Calculated properties

* cubic GaAs, missing arsenic atom, μ_tot(q = 0) = 1 μB, μ_tot(q = -1) = 0 μB: r2SCAN (remark: one charge is never the lowest (negative U); one vibration describes it poorly; such values missed their lab check) effective phonon energy at charge 0, 0/-1 configuration coordinate 9 meV, S (q = -1, from the q = 0 geometry) 46, effective phonon energy at charge -1, 0/-1 configuration coordinate 14 meV
* amorphous SiO2 with 4.1 OH per nm², reaction [C11H19O2]* + Hf(NMe2)4 → NMe2* + [C11H19O2]Hf(NMe2)3 (Hf(NMe2)4 = tetrakis(dimethylamido)hafnium) at a full inhibitor layer of 2,2,6,6-tetramethyl-3,5-heptanedione (enol) (bound by Hthd + OH* → C11H19O2* + H2O; 1.4 per nm²), 1.45 nm² cell: optB88-vdW//r2SCAN+rVV10 (remark: not checked against measurements; one patch of a glass that a learned potential made; the reference layer relaxed to a lower form; the slab has a lower form) reaction energy to the adsorbed products, relative to the separated reactants -1.37 eV, reaction energy between isolated reactants and isolated products -0.56 eV
* pristine Ir(111), adsorbed product of the step NMe2* → NMe* + CH3* (earlier: NMe2 is adsorbed alone), surface concentration Γ = 0.98 nm⁻²: r2SCAN on r2SCAN+rVV10 geometries (remark: the product may have lower forms) work function after adsorption 4.88 eV
* Hf-substituted anatase TiO2 (3 Hf on Ti sites per 8 formula units), P2, one SQS, σij = 0, ideal anatase frame with a ≤ b: LDA (remark: not checked against measurements) a-axis lattice constant 3.817 angstrom, unit cell parameter b 3.817 angstrom, c 9.909 angstrom, V/Z 36.08 Å³, largest deviation of α, β or γ from 90° 0.1 °
* reaction Ge(SiH3)2F-H + F⁻ (Ge-H cleavage, aqueous, SiGe cluster model), 3 added explicit waters, c(etchant) = 1 mol/L, along the associative path: ωB97M-V/SMD//B3LYP-D4 (remark: this method missed its lab check; the change with temperature is unreliable; ωB97M-V's barriers for Ge and SiGe are far above those from measured etch rates) largest free energy barrier at 80 °C measured from the reactants or any preceding minimum 164.7 kJ mol⁻¹, log10(k_Eyring/s⁻¹) per bond at 80 °C with 1 mol/L etchant -11.5
* anatase TiO2 (I41/amd), vacancy of Ti next to interstitial H, charge -3, atom: O with 2 Ti at 1.79 to 1.81 Å, 2.3 Å from the defect: PBEsol ΔSCF on r2SCAN geometries (remark: such values missed their lab check) O 1s BE shift vs. pristine crystal -0.69 eV
* hcp Ru (P63/mmc), Rh on Ru's site: r2SCAN (remark: the same calculation in PBEsol missed its lab check) lowest eigenvalue of the elastic dipole tensor (positive for lattice expansion) 0.2 eV, median of the three elastic dipole tensor eigenvalues (positive when the crystal tends to expand) 0.2 eV, largest eigenvalue of the defect force-dipole tensor (positive when the defect expands the lattice) 0.6 eV
* CoSi2 (Fm-3m, cubic), freestanding [110]-oriented nanowire, 0.87 nm in diameter,, 18 atoms/cell, cell formula Co6Si12, 300 K, I ∥ wire axis: r2SCAN (remark: not checked against measurements) ballistic Landauer conductance at μ − EF = -0.2 eV 6.94 G₀, ballistic Landauer conductance at μ − EF = -0.1 eV 5.87 G₀, ballistic Landauer conductance at μ − EF = +0.1 eV 5.00 G₀, ballistic Landauer conductance at μ − EF = +0.2 eV 5.10 G₀
* [VO2(OH)2]⁻(aq) + Cl⁻(aq) + H⁺(aq) ⇌ [VO2Cl(OH)]⁻(aq) + H2O: LC-ωPBE-D3(BJ)/SMD//B3LYP-D4 with no outer waters and a literature proton hydration energy (remark: not checked against measurements, and ωB97M-V/SMD's mean absolute error on binding constants is 8.1 log units) log10 equilibrium constant (25 °C) 10.2
* dissociation of InF2I⁻ into InF2 and I⁻ in the gas phase: ωB97M-V//ωB97X-D3(BJ) (remark: not checked against measurements) ΔE_diss(0 K) 2.02 eV
* interstitial O in amorphous In2O3, at a site where it rests at charge 0 as a peroxide ion, with O bonded to In at 2.20 Å, In at 2.49 Å, In at 2.58 Å, In at 2.65 Å, and O bonded to In at 2.21 Å, In at 2.27 Å, In at 2.31 Å: r2SCAN (remark: a learned potential made the glass; not checked against measurements, and a related check on crystals missed; one site in one model) trap level Et − Ev (0/2-) 0.99 eV
* fcc Ag, zirconium on a lattice site: PBEsol (remark: this method missed its lab check) Ω_rel 5.0 Å³, dE_f/dε for biaxial strain in the (111) plane, tension positive -42 meV/%, formation energy change per unit tensile strain under [100] uniaxial stress -6 meV/%
* CH3OH* → CH3O* + H* on Mo(321): r2SCAN+rVV10//rev-vdW-DF2 (remark: not checked against measurements) energy of reaction with all species adsorbed separately -1.87 eV
* gaseous Si(OEt), name: ethoxosilicon: ωB97M-V//ωB97X-D3(BJ) (remark: not checked against measurements) IE_v 6.43 eV, adiabatic ionization energy 5.91 eV, vertical electron affinity EA_v 0.20 eV, EA_adiab 0.35 eV, vertical photodetachment energy of the anion 0.47 eV
* gas-phase TeO(OH) fragmentation yielding TeO and OH: r2SCAN-D4//ωB97X-D3(BJ) (remark: not checked against measurements) bond strength (BDE, 0 K) 2.67 eV
* gaseous HfCpH3⁺, doublet, rearranged, cation of: (cyclopentadienyl)trihydridohafnium: ωB97X-D3(BJ) distance between the closest pair of hafnium and carbon atoms 2.381 angstrom, distance between the closest pair of hafnium and hydrogen atoms 1.834 angstrom
* the gas-phase dissociation ScHEt2⁺ → ScEt2⁺ (rearranged) + H: ωB97M-V//ωB97X-D3(BJ) (remark: not checked against measurements) ΔE_diss(0 K) 0.95 eV
* gaseous CoCl(CO)3, name: tricarbonylchlorocobalt: r2SCAN-D4//ωB97X-D3(BJ) (remark: not checked against measurements; a ground state's spin is unsure) IE_v 9.14 eV, adiabatic ionization energy 8.98 eV, EA_adiab 2.41 eV
* a-InGaZnO4, Ga atom (bonded to 4 O; 3.55 Å from the defect) at an O vacancy holding two H (charge +2; as one H on metal and a hydroxyl; the missing O was bonded to 2 In and 1 Zn; nearest metals In at 2.0 Å, In at 2.3 Å, Zn at 2.7 Å, Ga at 3.4 Å and Ga at 3.6 Å): LAK on r2SCAN geometries (remark: such values missed their lab check; a learned potential made the glass; the structure isn't a minimum in HSE06; the sign means little, as η is near 1) ⁷¹Ga quadrupolar coupling constant C_Q -16.7 MHz
* amorphous Ga-Zn oxide (Ga:Zn = 5:1), 60 Ga atoms, defect-free, quenched sample 1: HSE06 on r2SCAN geometries (remark: such values missed their lab check; a learned potential made the glass) average magnitude of the ⁷¹Ga quadrupole coupling constant C_Q over all Ga atoms 16.4 MHz, magnitude of the ⁷¹Ga quadrupole coupling constant C_Q averaged over the 29 atoms with 4 O nearest neighbors 16.3 MHz, magnitude of the ⁷¹Ga quadrupole coupling constant C_Q averaged over the 31 atoms with 5 O nearest neighbors 16.6 MHz
* IrF2Cl2⁺ → Cl⁺ + IrF2Cl in the gas phase: ωB97M-V//ωB97X-D3(BJ) (remark: not checked against measurements; a ground state's spin is unsure) ΔE_diss(0 K) 4.69 eV
* shorted ferroelectric capacitor of (001)-oriented Hf0.5Zr0.5O2 (space group Pca2_1) with NiO2-terminated LaNiO3(001) electrodes, 8 cation planes thick, ordered alloy, cubic perovskite LaNiO3 strained to fit the film, abrupt single-domain model, polarization counted from cubic fluorite: r2SCAN+rVV10 (remark: this method missed its lab check; the electrode is strained by up to 6.2%; an electrode reconstructed; a band edge is near the Fermi level in r2SCAN+rVV10, so carriers may spill into the film; includes any change in the interface's bonding) ΔΦB for electrons (P away from electrode − P toward electrode) 0.40 eV, change in electron barrier height on polarisation reversal (away from the electrode minus towards it, rescaled to a thick film) 0.42 eV, screening length λ_eff 0.034 angstrom
* vacuum-separated ZrO2 (110) slab containing 6 cation planes and constructed from the tetragonal structure (space group P42/nmc), orientation given for a 3.6 × 3.6 × 5.2 Å bulk cell, each surface with 1 NH in place of 1 O per 26 Å²: LDA on r2SCAN+rVV10 geometries (remark: not checked against measurements; it may have no barrier to the lower form; only metastable) surface energy per unit area (mean of both faces, relative to the crystal and free NH3 and H2O at 0 K) 2.69 J/m^2, relative energy (references: monoclinic P21/c bulk, free NH3 and free H2O, 0 K) 794.8 meV per cation, substitution energy relative to the clean slab, per O replaced by NH, with NH3 as reactant and H2O as by-product (negative if exothermic) 0.887 eV
* SiMe3(NEt2) adsorbed on β-Si3N4(0001) with 6.0 NH2 and 6.0 NH per nm², molecular adsorption, coverage 0.67 nm⁻²: HSE06-D3//r2SCAN+rVV10 (remark: not checked against measurements) adsorption energy E_ads (negative = exothermic) -0.69 eV
* substitutional nitrogen impurity (N_O) in amorphous In-Ga-Zn-O of composition In:Ga:Zn = 1:3:2, O site, original bond lengths Ga–O 1.84 Å, Zn–O 1.98 Å, Ga–O 2.01 Å, Zn–O 2.16 Å: HSE06 (remark: a learned potential made the glass; not checked against measurements, and a related check on crystals missed; a single hole may be bound too weakly; one site in one model) effective electron–electron correlation energy U -0.77 eV
* D022 Al3Ti(112) / 7.3 Cl atoms per nm² / D022 Al3Ti(112) junction, bottom-up layer sequence, 0° between close-packed rows, leads aligned with one another: PBEsol (remark: the same calculation in r2SCAN missed its lab check; an idealized interface) W_sep at the weakest cut 0.25 J/m^2
* surface-bound CH3C on silicon-terminated Mo5Si3(110): r2SCAN+rVV10//rev-vdW-DF2 (remark: the same calculation in rev-vdW-DF2 missed its lab check) formation energy referenced to gas-phase CH4 and H2 1.54 eV
* bare Co(0001) surface, reaction [C6H5N]H* + MoO2Cl2 → [C6H5N]MoO2Cl* + HCl at a full inhibitor layer of aniline (bound by aniline → C6H6N* + ½ H2; 2.0 per nm²), 10 Pa gas pressure, 1.47 nm² cell: transition-state theory on optB88-vdW//r2SCAN+rVV10 (remark: not checked against measurements; the separated products may be too high; with estimated vibrations) Arrhenius activation energy for product desorption into the gas phase at 400 °C 0.35 eV, lg(k_des/s⁻¹) for gaseous product desorption, T = 400 °C 12.4
* monoclinic (P21/c) HfO2 with Sm on 18.8% of the cation sites and compensating vacancies on 4.69% of the O sites, stress-free, one quasi-random Hf26Sm6O61 cell: r2SCAN (remark: not checked against measurements) shortest edge length of the pseudo-cubic unit cell 5.215 angstrom, intermediate edge length of the pseudocubic cell 5.226 angstrom, length of the longest pseudocubic cell edge 5.356 angstrom
* bare Si(100), with buckled dimers (p(2×2)), Cl atom (bonded to Si, and to Si of the surface) of intact adsorbed SiMe3Cl, coverage 0.85 per nm²: HSE06 ΔSCF on r2SCAN+rVV10 geometries (remark: not checked against measurements; at best metastable, as a reacted form is lower) core-level shift (CLS) of Cl 2p3/2 with respect to Cl bound to Si in the free chlorotrimethylsilane molecule 0.17 eV
* a-In-Zn-O (cation ratio In:Zn = 1:5), O atom (bonded to 3 Zn; to 4 Zn without the defect; 2.82 Å from the defect) at an O vacancy holding one H (charge +1; as H on metal; the missing O was bonded to 4 Zn; nearest metals Zn at 1.8 Å, Zn at 1.8 Å, Zn at 2.4 Å, Zn at 2.9 Å and Zn at 3.1 Å): r2SCAN (remark: not checked against measurements; a learned potential made the glass; without the cell's charged background, about 0.2 eV higher per unit of positive charge; with the core hole its sign may differ) initial-state O 1s binding energy relative to the average for oxygen in the defect-free film -0.57 eV, initial-state contribution to the O 1s binding energy shift, referenced to the same atom with no defect present -0.67 eV
* the gas-phase ion-pair formation e⁻ + CH2CHO → CHCHO⁺ (rearranged) + H⁻ + e⁻, parent molecule: vinoxy radical: PBE0-D3(BJ)//ωB97X-D3(BJ) (remark: not checked against measurements) thermochemical threshold at 0 K 10.49 eV